First-principles data

[r2SCAN+rVV10] Cu4SeS3 (P4mm): mean atomic volume = 17.4 Å³ per atom
[DFT (r2SCAN)] HgZnSeS (R3m): crystal density = 6.47 g/cm3, energy relative to the most stable decomposition products = 106 meV atom⁻¹, cohesive energy = 2.36 eV per atom
[DFT (r2SCAN)] Hf2Co3Be (R-3m): mean formation energy of a set of vacancies = 1.81 eV
[hybrid DFT (HSE06)] Mg3AsN (I4/mcm): calculated Eg^dir = 2.24 eV, calculated energy gap including spin-orbit interaction = 2.17 eV
[the study of a defect (r2SCAN, against HSE06's band edges)] NiHf3S6 (R3), H_i defect: defect formation energy (DFE) with EF at the center of the band gap, under defect-favoring growth conditions = 1.40 eV
[derived from HSE06, and from a hydrogen-like model (on r2SCAN's band mass), and from the study of a defect (r2SCAN, against HSE06's band edges)] silver bifluoride (P4/mbm), Cd_Ag defect: defect formation energy of the ionised donor at the conduction band edge = 2.21 eV
[DFT (r2SCAN)] ScZr11N16 (P-4): magnetization M = 0.00 μB per atom
[DFT (r2SCAN)] Ir2SnSb (Pmmn): mean atomic volume = 19.4 Å³ per atom
[r2SCAN+rVV10] Cs2Sc4O7 (C2/m): crystal density = 4.72 g/cm3, energy relative to the most stable decomposition products = 4 meV atom⁻¹, cohesive energy = 6.29 eV per atom
[RPBE] BaAg5Al7 (Imm2), (101) surface: RPBE adsorption energy of N = -0.92 eV
[r2SCAN+rVV10] InGa3Se5 (P1), (11-2) surface: surface formation energy = 0.45 J m⁻²
[DFT (r2SCAN)] InAl2N3 (Cmc2_1): ε∞ (r2SCAN) = 5.05
[DFT (r2SCAN)] Ru2Ga2Al (I4/mmm): calculated electronic band gap = 0.00 eV
[hybrid DFT (HSE06)] Rb2Mg7Mo12O32 (R-3m): calculated Eg^dir = 2.77 eV
[r2SCAN+U] Ti2GeO6 (C2/m): heat of formation = -2.81 eV per atom
[r2SCAN+rVV10] Ga2SiTe (I-42d): mean atomic volume = 25.5 Å³ per atom